compound & space group & functional & ΔE$_{f}$ [eV per atom] \\
\hline
rhombohedral CaBaS$_{2}$ & #166 & r2SCAN+rVV10 & -2.42 \\